Relaxed structures from a DFT study of interstitial Li at the 30° Shockley partial in Si (Fd-3m)

They can include metastable forms and reference structures, such as a clean host or a free molecule. Learned potentials proposed many of the starting structures, and made any amorphous part.

The defect in the dipole's cell (LiSi576, charge +1), relaxed in r2SCAN:
577
Lattice="20.5541 -18.8822 0.9265 19.5229 18.8822 -0.7957 0 0 15.3992" pbc="T T T"
Si 11.992 9.028 -0.319
Si 27.567 9.825 -0.265
Si 16.499 5.888 -0.152
Si 25.38 6.673 -0.176
Si 25.362 9.021 -0.185
Si 14.232 9.807 -0.203
Si 14.26 12.175 -0.181
Si 16.55 3.532 -0.086
Si 23.223 3.531 -0.073
Si 23.171 5.883 -0.126
Si 18.724 6.667 -0.124
Si 18.707 9.023 -0.138
Si 20.93 9.805 -0.134
Si 20.94 12.162 -0.105
Si 16.502 12.95 -0.115
Si 23.159 12.948 -0.131
Si 23.193 15.304 -0.065
Si 21.016 2.74 -0.047
Si 16.561 15.309 -0.04
Si 18.802 16.104 -0.017
Si 12.379 -0.411 0.14
Si 18.914 -0.398 0.081
Si 14.551 0.389 0.067
Si 21.119 0.387 0.061
Si 12.422 -2.778 0.266
Si 25.758 -2.754 0.253
Si 28.087 -6.662 0.403
Si 10.288 -6.034 0.435
Si 10.284 -3.726 0.436
Si 30.329 -3.45 0.447
Si 30.323 -5.843 0.503
Si 8.049 -6.725 0.555
Si 5.877 -2.774 0.671
Si 32.602 -2.73 0.83
Si 5.951 -0.393 0.849
Si 3.786 0.408 0.941
Si 39.551 -0.41 1.067
Si 37.361 0.399 1.122
Si 4.064 2.763 1.163
Si 6.332 3.529 1.243
Si 32.831 -0.393 1.296
Si 6.377 5.893 1.319
Si 33.126 3.618 1.434
Si 33.139 5.957 1.481
Si 8.626 6.646 1.518
Si 28.699 6.72 1.611
Si 28.69 9.059 1.63
Si 10.875 9.838 1.578
Si 9.185 -0.625 1.717
Si 10.949 2.693 1.68
Si 30.915 2.89 1.671
Si 13.135 5.879 1.68
Si 26.503 5.899 1.736
Si 15.357 9.029 1.736
Si 13.173 3.516 1.761
Si 26.543 3.546 1.79
Si 19.841 5.88 1.81
Si 15.366 6.667 1.758
Si 22.058 6.664 1.8
Si 22.037 9.017 1.787
Si 17.589 9.808 1.783
Si 24.253 9.799 1.75
Si 24.254 12.148 1.775
Si 17.608 12.167 1.813
Si 19.837 12.951 1.829
Si 28.836 -0.379 1.95
Si 24.478 0.391 1.941
Si 17.678 2.743 1.862
Si 24.346 2.744 1.851
Si 19.895 3.526 1.867
Si 19.887 15.308 1.901
Si 22.112 16.105 1.883
Si 15.596 -0.399 2.041
Si 22.272 -0.403 1.976
Si 11.245 0.367 2.037
Si 17.801 0.391 2.003
Si 17.967 -16.115 2.097
Si 20.193 -15.318 2.079
Si 20.177 -3.536 2.113
Si 15.725 -2.753 2.128
Si 22.395 -2.755 2.118
Si 20.242 -12.961 2.151
Si 15.828 -12.152 2.205
Si 22.472 -12.178 2.167
Si 15.825 -9.804 2.23
Si 22.488 -9.819 2.197
Si 18.041 -9.024 2.192
Si 24.721 -9.041 2.244
Si 18.016 -6.671 2.179
Si 24.709 -6.679 2.222
Si 13.571 -5.904 2.243
Si 20.234 -5.89 2.169
Si 13.527 -3.551 2.192
Si 26.902 -3.528 2.221
Si 11.389 -9.062 2.349
Si 26.941 -5.892 2.301
Si 9.169 -2.884 2.328
Si 29.129 -2.709 2.303
Si 30.902 0.616 2.326
Si 29.201 -9.853 2.402
Si 11.376 -6.724 2.371
Si 31.451 -6.661 2.463
Si 6.942 -5.957 2.5
Si 6.961 -3.618 2.546
Si 33.7 -5.911 2.661
Si 33.749 -3.546 2.741
Si 7.255 0.364 2.697
Si 36.014 -2.776 2.817
Si 2.715 -0.408 2.859
Si 0.525 0.399 2.912
Si 36.288 -0.421 3.038
Si 34.129 0.397 3.143
Si 7.477 2.705 3.151
Si 34.203 2.776 3.313
Si 32.031 6.721 3.426
Si 9.747 3.432 3.536
Si 9.752 5.824 3.477
Si 29.791 6.03 3.545
Si 11.993 9.029 3.532
Si 29.778 3.72 3.557
Si 11.987 6.648 3.577
Si 14.231 9.812 3.65
Si 27.582 9.81 3.584
Si 14.317 2.736 3.728
Si 27.643 2.77 3.717
Si 16.494 5.883 3.699
Si 23.181 5.882 3.722
Si 18.72 6.665 3.727
Si 25.391 6.675 3.671
Si 18.706 9.022 3.711
Si 25.368 9.025 3.664
Si 20.93 9.806 3.715
Si 14.254 12.181 3.675
Si 20.945 12.164 3.743
Si 23.167 12.95 3.716
Si 16.496 12.952 3.74
Si 27.693 0.406 3.843
Si 21.025 2.741 3.8
Si 16.542 3.526 3.766
Si 23.232 3.529 3.775
Si 16.549 15.312 3.819
Si 23.215 15.308 3.78
Si 18.788 16.105 3.84
Si 18.956 -0.396 3.918
Si 25.523 -0.402 3.913
Si 14.438 0.386 3.949
Si 21.161 0.389 3.898
Si 21.276 -16.116 3.997
Si 16.889 -15.309 4.046
Si 23.519 -15.322 4.022
Si 19.056 -2.75 4.027
Si 12.225 -0.428 4.047
Si 16.921 -12.953 4.112
Si 23.576 -12.963 4.096
Si 19.141 -12.17 4.085
Si 19.147 -9.813 4.114
Si 21.371 -9.033 4.118
Si 21.35 -6.677 4.103
Si 16.904 -5.89 4.105
Si 23.576 -5.899 4.131
Si 16.848 -3.538 4.052
Si 23.523 -3.544 4.066
Si 12.415 -2.774 4.123
Si 25.743 -2.749 4.107
Si 25.819 -12.189 4.161
Si 12.51 -9.829 4.245
Si 25.844 -9.821 4.183
Si 14.716 -9.026 4.165
Si 14.694 -6.677 4.156
Si 28.084 -9.043 4.299
Si 28.092 -6.663 4.252
Si 10.245 -5.914 4.293
Si 30.331 -5.845 4.349
Si 10.225 -3.553 4.3
Si 30.346 -3.456 4.291
Si 8.046 -6.725 4.407
Si 5.918 -2.793 4.513
Si 6.13 -0.431 4.636
Si 32.63 -2.74 4.661
Si 3.922 0.39 4.745
Si 30.94 0.612 4.774
Si 32.993 -0.411 5.035
Si 39.491 -0.409 4.956
Si 37.298 0.398 5.023
Si 4.083 2.754 5.002
Si 6.346 3.518 5.077
Si 6.385 5.886 5.16
Si 33.137 3.622 5.258
Si 33.144 5.958 5.327
Si 30.937 2.874 5.381
Si 8.631 6.644 5.363
Si 10.874 9.84 5.429
Si 10.921 2.68 5.545
Si 13.126 5.868 5.533
Si 28.695 6.725 5.507
Si 28.689 9.061 5.504
Si 13.157 3.501 5.616
Si 26.535 3.55 5.642
Si 26.498 5.902 5.594
Si 15.36 6.66 5.608
Si 22.061 6.663 5.646
Si 15.356 9.023 5.584
Si 22.037 9.016 5.635
Si 17.589 9.803 5.632
Si 24.252 9.797 5.599
Si 24.25 12.145 5.629
Si 28.978 -0.366 5.698
Si 17.683 2.745 5.708
Si 24.34 2.745 5.71
Si 19.899 3.527 5.714
Si 19.844 5.881 5.657
Si 17.612 12.163 5.659
Si 19.841 12.95 5.676
Si 19.895 15.308 5.744
Si 22.122 16.106 5.724
Si 15.632 -0.4 5.846
Si 17.828 0.393 5.824
Si 24.441 0.391 5.833
Si 20.185 -15.318 5.936
Si 22.246 -0.404 5.855
Si 17.957 -16.115 5.957
Si 20.238 -12.96 6.004
Si 22.468 -12.174 6.021
Si 22.487 -9.815 6.047
Si 18.041 -9.023 6.044
Si 18.014 -6.671 6.033
Si 20.231 -5.891 6.022
Si 13.534 -3.554 6.041
Si 20.174 -3.537 5.965
Si 15.731 -2.753 5.969
Si 22.39 -2.756 5.971
Si 11.088 0.348 5.987
Si 15.831 -12.15 6.051
Si 15.825 -9.802 6.08
Si 24.721 -9.036 6.095
Si 24.714 -6.672 6.071
Si 13.577 -5.907 6.085
Si 26.949 -5.883 6.146
Si 26.915 -3.515 6.064
Si 29.152 -2.697 6.136
Si 11.389 -9.065 6.174
Si 11.38 -6.729 6.172
Si 29.202 -9.855 6.25
Si 31.446 -6.659 6.317
Si 9.143 -2.874 6.306
Si 6.936 -5.96 6.354
Si 6.943 -3.623 6.425
Si 33.692 -5.902 6.52
Si 33.734 -3.534 6.604
Si 35.996 -2.767 6.678
Si 2.776 -0.407 6.656
Si 0.583 0.398 6.722
Si 7.089 0.393 6.651
Si 36.159 -0.404 6.935
Si 9.14 -0.622 6.961
Si 33.956 0.423 7.044
Si 7.447 2.723 7.021
Si 34.163 2.785 7.166
Si 9.745 5.829 7.331
Si 32.032 6.723 7.273
Si 9.732 3.441 7.392
Si 29.843 3.556 7.38
Si 29.832 5.915 7.387
Si 11.983 6.648 7.428
Si 11.993 9.028 7.38
Si 27.567 9.825 7.435
Si 16.499 5.888 7.548
Si 25.38 6.672 7.523
Si 25.362 9.021 7.515
Si 14.232 9.808 7.497
Si 14.26 12.175 7.519
Si 27.838 0.421 7.631
Si 14.33 2.736 7.574
Si 27.657 2.767 7.556
Si 16.55 3.532 7.614
Si 23.223 3.531 7.627
Si 23.171 5.883 7.574
Si 18.725 6.667 7.576
Si 18.707 9.023 7.561
Si 20.93 9.805 7.565
Si 20.94 12.162 7.594
Si 23.159 12.948 7.568
Si 16.501 12.951 7.584
Si 23.193 15.304 7.634
Si 25.629 -0.4 7.73
Si 21.016 2.74 7.652
Si 16.56 15.31 7.659
Si 18.802 16.105 7.683
Si 21.29 -16.116 7.84
Si 12.379 -0.411 7.84
Si 18.914 -0.398 7.781
Si 14.551 0.389 7.767
Si 21.119 0.386 7.76
Si 16.866 -15.314 7.9
Si 23.53 -15.325 7.862
Si 23.582 -12.965 7.939
Si 19.134 -12.172 7.937
Si 16.84 -3.536 7.904
Si 23.53 -3.538 7.913
Si 19.049 -2.751 7.879
Si 16.912 -12.957 7.963
Si 25.824 -12.195 8.005
Si 19.147 -9.815 7.964
Si 25.845 -9.826 8.03
Si 14.71 -9.03 8.015
Si 21.371 -9.032 7.969
Si 14.683 -6.68 8.008
Si 21.354 -6.675 7.952
Si 16.894 -5.89 7.957
Si 23.581 -5.895 7.98
Si 12.422 -2.778 7.965
Si 25.755 -2.749 7.951
Si 12.496 -9.814 8.095
Si 28.084 -9.044 8.147
Si 28.088 -6.663 8.102
Si 10.289 -6.034 8.135
Si 10.284 -3.726 8.136
Si 30.329 -3.448 8.143
Si 30.323 -5.84 8.202
Si 8.049 -6.726 8.255
Si 5.877 -2.775 8.371
Si 32.599 -2.722 8.528
Si 5.95 -0.394 8.549
Si 3.785 0.408 8.641
Si 39.552 -0.41 8.768
Si 37.362 0.398 8.821
Si 4.064 2.763 8.863
Si 6.332 3.528 8.943
Si 32.827 -0.381 8.978
Si 6.377 5.893 9.018
Si 33.12 3.615 9.131
Si 33.137 5.953 9.178
Si 8.626 6.646 9.217
Si 30.91 2.885 9.346
Si 28.699 6.721 9.308
Si 28.689 9.059 9.331
Si 10.875 9.838 9.278
Si 9.185 -0.625 9.416
Si 10.949 2.693 9.379
Si 13.135 5.879 9.379
Si 26.504 5.9 9.436
Si 15.357 9.029 9.436
Si 24.253 9.799 9.45
Si 13.173 3.516 9.461
Si 26.541 3.548 9.483
Si 19.842 5.88 9.51
Si 15.366 6.667 9.458
Si 22.059 6.664 9.5
Si 22.038 9.016 9.487
Si 17.589 9.808 9.483
Si 24.254 12.147 9.475
Si 17.608 12.167 9.512
Si 19.837 12.951 9.529
Si 28.824 -0.386 9.635
Si 24.476 0.391 9.638
Si 17.679 2.743 9.562
Si 24.346 2.744 9.551
Si 19.896 3.526 9.567
Si 19.887 15.308 9.601
Si 22.113 16.105 9.583
Si 15.596 -0.399 9.741
Si 22.272 -0.402 9.677
Si 11.245 0.367 9.736
Si 17.802 0.391 9.703
Si 17.967 -16.115 9.795
Si 20.192 -15.319 9.778
Si 20.177 -3.536 9.812
Si 15.725 -2.753 9.828
Si 22.395 -2.754 9.817
Si 20.242 -12.962 9.85
Si 15.826 -12.153 9.904
Si 22.471 -12.179 9.867
Si 15.824 -9.805 9.929
Si 22.487 -9.82 9.896
Si 18.04 -9.024 9.892
Si 24.72 -9.042 9.943
Si 18.016 -6.671 9.879
Si 24.708 -6.68 9.921
Si 13.571 -5.904 9.942
Si 20.234 -5.89 9.869
Si 13.527 -3.551 9.892
Si 26.899 -3.531 9.917
Si 30.885 0.617 9.914
Si 11.389 -9.062 10.048
Si 26.939 -5.894 9.999
Si 9.169 -2.884 10.027
Si 29.124 -2.711 9.997
Si 29.2 -9.854 10.101
Si 11.376 -6.724 10.071
Si 31.451 -6.662 10.161
Si 6.942 -5.957 10.2
Si 6.961 -3.619 10.246
Si 33.699 -5.908 10.361
Si 33.746 -3.543 10.435
Si 7.255 0.364 10.397
Si 36.013 -2.776 10.516
Si 2.715 -0.408 10.56
Si 0.524 0.398 10.613
Si 36.288 -0.421 10.738
Si 34.126 0.388 10.828
Si 7.476 2.705 10.851
Si 34.204 2.768 11.004
Si 32.031 6.721 11.122
Si 9.747 3.432 11.236
Si 29.778 3.723 11.231
Si 9.752 5.824 11.176
Si 29.791 6.032 11.243
Si 11.993 9.028 11.231
Si 11.987 6.647 11.277
Si 14.231 9.812 11.349
Si 27.582 9.81 11.285
Si 14.317 2.736 11.427
Si 27.644 2.776 11.411
Si 16.494 5.883 11.399
Si 23.181 5.883 11.422
Si 18.72 6.665 11.426
Si 25.391 6.675 11.37
Si 18.706 9.022 11.41
Si 25.368 9.025 11.364
Si 20.93 9.806 11.415
Si 14.254 12.181 11.373
Si 20.945 12.163 11.442
Si 23.167 12.95 11.416
Si 16.496 12.952 11.44
Si 27.689 0.412 11.523
Si 21.025 2.741 11.501
Si 16.542 3.525 11.466
Si 23.233 3.529 11.474
Si 16.549 15.311 11.516
Si 23.215 15.307 11.479
Si 18.788 16.105 11.54
Si 18.956 -0.396 11.619
Si 25.522 -0.403 11.612
Si 14.438 0.386 11.648
Si 21.161 0.389 11.599
Si 21.276 -16.116 11.696
Si 16.888 -15.311 11.744
Si 23.519 -15.323 11.721
Si 19.056 -2.749 11.727
Si 12.225 -0.428 11.746
Si 16.921 -12.955 11.809
Si 23.576 -12.963 11.795
Si 19.141 -12.17 11.784
Si 19.147 -9.814 11.813
Si 21.371 -9.033 11.818
Si 21.35 -6.677 11.803
Si 16.904 -5.89 11.805
Si 23.576 -5.9 11.831
Si 16.848 -3.538 11.752
Si 23.523 -3.544 11.765
Si 12.415 -2.774 11.822
Si 25.743 -2.75 11.803
Si 25.818 -12.189 11.86
Si 12.511 -9.829 11.944
Si 25.843 -9.822 11.882
Si 14.716 -9.026 11.864
Si 14.694 -6.677 11.855
Si 28.091 -6.664 11.95
Si 28.084 -9.044 11.998
Si 10.245 -5.914 11.992
Si 30.33 -5.847 12.047
Si 10.225 -3.553 11.999
Si 30.343 -3.459 11.984
Si 8.046 -6.725 12.107
Si 5.918 -2.793 12.213
Si 6.131 -0.431 12.336
Si 32.626 -2.741 12.357
Si 3.923 0.39 12.445
Si 30.927 0.613 12.364
Si 32.98 -0.408 12.722
Si 39.491 -0.41 12.658
Si 37.297 0.398 12.721
Si 4.083 2.754 12.702
Si 6.346 3.518 12.776
Si 6.385 5.886 12.859
Si 33.145 3.621 12.951
Si 33.145 5.958 13.022
Si 30.939 2.882 13.054
Si 8.631 6.644 13.063
Si 10.874 9.839 13.129
Si 10.921 2.68 13.244
Si 13.126 5.868 13.233
Si 28.695 6.724 13.204
Si 28.69 9.062 13.206
Si 13.157 3.5 13.315
Si 26.537 3.551 13.337
Si 26.498 5.903 13.295
Si 15.36 6.659 13.308
Si 22.06 6.664 13.345
Si 15.356 9.023 13.284
Si 22.037 9.016 13.335
Si 17.589 9.803 13.332
Si 24.252 9.797 13.299
Si 24.25 12.145 13.329
Si 28.969 -0.38 13.372
Si 17.683 2.745 13.408
Si 24.341 2.745 13.41
Si 19.899 3.527 13.414
Si 19.844 5.881 13.357
Si 17.612 12.163 13.359
Si 19.841 12.95 13.375
Si 19.895 15.307 13.443
Si 22.123 16.106 13.423
Si 15.631 -0.4 13.546
Si 17.828 0.393 13.524
Si 24.443 0.392 13.531
Si 20.185 -15.318 13.635
Si 22.246 -0.404 13.556
Si 17.957 -16.115 13.654
Si 20.237 -12.96 13.703
Si 15.833 -12.15 13.748
Si 22.467 -12.174 13.72
Si 22.487 -9.815 13.747
Si 18.041 -9.023 13.743
Si 18.014 -6.671 13.733
Si 20.232 -5.891 13.722
Si 13.533 -3.554 13.74
Si 20.174 -3.537 13.665
Si 15.731 -2.753 13.669
Si 22.391 -2.756 13.671
Si 11.088 0.348 13.687
Si 15.825 -9.802 13.779
Si 24.721 -9.036 13.795
Si 24.713 -6.673 13.77
Si 13.577 -5.907 13.785
Si 26.949 -5.886 13.845
Si 26.912 -3.519 13.762
Si 29.152 -2.707 13.834
Si 29.201 -9.855 13.95
Si 11.39 -9.065 13.873
Si 11.38 -6.728 13.872
Si 31.446 -6.66 14.015
Si 9.143 -2.874 14.005
Si 6.936 -5.96 14.054
Si 6.943 -3.623 14.125
Si 33.691 -5.903 14.219
Si 33.733 -3.534 14.3
Si 35.995 -2.771 14.377
Si 2.777 -0.407 14.356
Si 0.584 0.398 14.422
Si 7.089 0.393 14.351
Si 36.16 -0.409 14.635
Si 9.14 -0.621 14.661
Si 33.951 0.423 14.739
Si 7.447 2.723 14.721
Si 34.164 2.788 14.865
Si 9.745 5.829 15.03
Si 32.042 6.726 14.971
Li 30.835 0.866 15.065
Si 9.732 3.441 15.092
Si 29.844 3.566 15.082
Si 29.841 5.929 15.086
Si 11.983 6.648 15.128
Si 27.838 0.418 15.334
Si 14.33 2.736 15.274
Si 27.656 2.768 15.256
Si 25.625 -0.407 15.43
Si 21.29 -16.116 15.539
Si 16.869 -15.314 15.599
Si 23.531 -15.324 15.562
Si 23.582 -12.965 15.639
Si 19.135 -12.172 15.636
Si 16.84 -3.536 15.604
Si 23.529 -3.538 15.613
Si 19.048 -2.751 15.578
Si 16.912 -12.956 15.663
Si 25.825 -12.195 15.705
Si 19.147 -9.815 15.664
Si 25.845 -9.826 15.729
Si 14.711 -9.029 15.715
Si 21.372 -9.033 15.669
Si 14.684 -6.68 15.708
Si 21.354 -6.675 15.652
Si 16.895 -5.89 15.656
Si 23.582 -5.896 15.68
Si 12.497 -9.811 15.794
Si 28.084 -9.044 15.847
